Zr2Si (P31m), Al substituting for Si (site 1 of 2), 1 in 9 | DFT-LDA | electronic DOS in a window of about ±0.4 eV centered on the Fermi energy 0.909 states/eV per atom
AgAu3(100) slab (I4/mmm), 6.1 Å thick | HSE06 hybrid DFT (remark: doubtful) | work function φ 4.74 eV
stannite-type InMn2CuSe4 (I-42m), Cr substituting for Mn, 1-in-8 replacement | HSE06 hybrid DFT (remark: doubtful) | computed widest band gap in the vicinity of the Fermi level 1.658 eV
Al12Cr (Im-3) | MACE-MPA-0 (machine-learned potential) (remark: without LO-TO splitting) | highest-frequency Γ mode without LO–TO splitting 288 cm⁻¹